{"compound": "Nb1 W1 Zr1", "space_group": "Imma", "method": "HSE06", "remark": "without LO-TO splitting", "highest Γ-point phonon frequency [cm-1]": 325}
{"compound": "CaCdGe", "space_group": "P4/nmm", "method": "HISS+SOC", "density of states within about 0.4 eV of the Fermi energy [states/eV per atom]": 0.113}
{"compound": "Rb2MoCl4Br2", "space_group": "I4/mmm", "method": "MACE-MPA-0 (machine-learned potential)", "remark": "without LO-TO splitting", "highest Γ-point phonon frequency [cm-1]": 305}
{"compound": "C5 Si3 Ti2", "space_group": "Imm2", "method": "PET-OMat-S (machine-learned potential)", "remark": "without LO-TO splitting", "highest Γ-point phonon frequency [cm-1]": 811}